Computed values

At the DFT-r2SCAN level, rhombohedral Tl6WO12 (R-3) shows a median energy of the optical transitions of 4.625 eV. At the mBEEF level, stillwellite-type PbBPO5 (+2.4% equibiaxial strain in (10-10)) shows a median energy of the optical transitions of 10.28 eV. According to DFT-PBEsol, orthorhombic Fr3RbBrCl3 (Amm2) (keeping the Fr3KBrCl3 lattice) has a median energy of the optical transitions of 9.741 eV. According to HSE06+BSE, GaAl2N3 (Imm2) has a median energy of the optical transitions of 7.792 eV. At the HSE06+BSE level, orthorhombic SbInO3 (Pnma) shows a median energy of the optical transitions of 6.064 eV. At the DFT (LDA) level, monoclinic TiSeS4 (P2/m) (-2.4% equibiaxial strain in (100)) shows a median energy of the optical transitions of 1.915 eV. According to MS-PBEl, SnPt2S4Se2 (P3m1) has a median energy of the optical transitions of 3.165 eV. At the HLE16 level, β-HgS (+3.6% [110] uniaxial strain) shows a median energy of the optical transitions of 3.747 eV.